Calculated properties

r2SCAN gives the (11-20) surface of Cu₂Ni₃Co (P3m1) (7.4 Å thin film) a magnetic moment of 0.67 μB per atom. LDA gives a sheet of Co3NiO8 (R-3m) (2 layers) a magnetic moment of 0.21 μB per atom. HSE06 predicts that a sheet of CrPO5 (P4/n) (1 layer) has a magnetic moment of 0.14 μB per atom. HSE06 predicts that the (110) surface of Rh4CoGa5 (P4/mmm) (8.4 Å film) has a magnetic moment of 0.12 μB per atom. HSE06 predicts that RhGdSi (Pnma) has a magnetic moment of 2.41 μB per atom. HISS gives Ni₈N (Fm-3m) a magnetic moment of 0.60 μB per atom. HSE12s gives the (100) surface of Ag₃MnS₄ (I-42m) (14.0 Å thin film) a magnetic moment of 0.25 μB per atom. HSE06 predicts that NiRh₃ (Pm-3m) has a magnetic moment of 0.77 μB per atom. r2SCAN predicts that the (10-11) surface of Al₂Ni₂Co (R-3m) (9.1 Å thin film) has a magnetic moment of 0.33 μB per atom. PBEsol predicts that the (11-20) surface of GdRbO₂ (R-3m) (5.3 Å thin film) has a magnetic moment of 1.75 μB per atom. r2SCAN gives the (10-10) surface of GaMn₃Hf₂ (P6₃/mmc) (8.5 Å thin film) a magnetic moment of 1.41 μB per atom. HSE06 predicts that VTaGe (P-62m) has a magnetic moment of 0.45 μB per atom. PBEsol predicts that the (001) surface of NiIrO₄ (P2/c) (5.0 Å thin film) has a magnetic moment of 0.00 μB per atom. LDA gives Pt₆FeV₂ (P-62m) (remark: not the ground state) a magnetic moment of 0.30 μB per atom. r2SCAN gives Sm₃LaN₄ (Pm-3m) a magnetic moment of 1.88 μB per atom. HSE06 predicts that a (11-20) slab of Ni₂PdPt (thickness ≈ 8 Å, Zn substituted for the outermost Pd) has a magnetic moment of 0.62 μB per atom.